First-principles data

Crystal	Case	Theory	Remark	Result
SiH2I adsorbed on C54-TiSi2(111) with Si termination	-	rev-vdW-DF2	-	nearest-neighbour Si_ads–Ti_surf distance 2.59 Å; shortest Si(adsorbate)–Si(surface) bond length 2.74 Å; nearest-neighbour I_ads–Si_surf distance 2.90 Å; intramolecular Si–H bond length of the adsorbed species 1.50 Å; intramolecular Si–I bond length of the adsorbed species 2.69 Å
amorphous In-Zn oxide (In:Zn = 1:2)	O atom (bonded to 2 In and 2 Zn; 3.05 Å from the defect) at an O vacancy holding two H (charge +2; as one H on metal and a hydroxyl; the missing O was bonded to 2 In and 2 Zn; nearest metals Zn at 1.9 Å, In at 2.0 Å, In at 2.3 Å, Zn at 3.0 Å and Zn at 3.5 Å)	HSE06 on r²SCAN geometries	such values missed their lab check; a learned potential made the glass	oxygen-17 quadrupolar coupling C_Q 2.31 MHz
Ni-doped Σ5 (210)[001] symmetric tilt grain boundary in fcc Rh	occupying Rh lattice sites, 6.19 solutes per nm²	r²SCAN	the solute changed the boundary's structure; the functionals differ on the solute's moment	Ni dopant magnetic moment 0.76 Bohr magnetons
amorphous Al2O3 film surface carrying 7.2 fluorine atoms per nm²	ligand transfer F* + AlH(CH3)2 → H* + AlF(CH3)2, which hands H to a top Al atom (originally bonded to 2 O and 2 F), 1.11 nm² surface cell	HSE06-D3(BJ)//r²SCAN+rVV10	r2SCAN+rVV10 missed its lab check on barriers; no saddle was found; one patch of a glass that a learned potential made; the barrier may be largely the molecule's release from another site; the surface is metastable, as it has a lower form	E_a from the adsorbed state 1.76 eV
bare NiAl(110)	surface Ni atom (bonded to 6 Al and 4 Ni, and to O of the adsorbate; 0.1 Å below the adsorbate-free surface's top heavy atom) beside reacted acetic acid (split into C2H3O (on Al and Ni) and OH (on Al and Ni)), coverage 1.08 per nm²	RPBE ΔSCF on r²SCAN+rVV10 geometries	its lab check passed, but had no case like this; other products may be lower	binding energy of the Ni 2p3/2 photoemission line (zero at the Fermi level, calibrated using one measured line) 852.37 eV; Ni 2p3/2 binding energy shift relative to the substrate peak -0.50 eV
free-standing 2H-MoSe2 monolayer with an Ni interstitial inside the layer	-	HSE	the same atoms are lower as another defect; such sites, shapes and spins missed their lab check	total spin moment, charge state +1 1 Bohr magnetons; nearest-neighbour Ni–Se distance in charge state +1 2.27 Å; Bader charge on Ni (q = +1) -0.03 e; total spin moment, charge state 0 0.0 Bohr magnetons; nearest-neighbour Ni–Se distance in charge state 0 2.25 Å; Bader charge on Ni (q = 0) -0.10 e
amorphous HfO2 with 6.7 OH per nm²	reaction OH* + ethanedithiol → C2H5S2* + H2O (ethanedithiol = 1,2-ethanedithiol), 1.19 nm² cell	r²SCAN+rVV10	this method missed its lab check on barriers; a lower path may exist; one patch of a glass that a learned potential made	activation barrier relative to the adsorbed state 0.51 eV; E_TS relative to the separated reactants -0.69 eV
the aqueous cleavage of the Ge-H bond of Ge(GeH3)(OH)2-H (a cluster model of germanium) by HF	3 further explicit waters, etchant at 1 mol/L, associative path	ωB97M-V/SMD//B3LYP-D4	this method missed its lab check; the change with temperature is unreliable; ωB97M-V's barriers for Ge and SiGe are far above those from measured etch rates	Gibbs free energy barrier at 80 °C (largest rise from the reactants or any preceding minimum) 129.8 kJ/mol; log10 of the per-bond transition state theory rate in s⁻¹ at 80 °C in 1 M etchant -6.3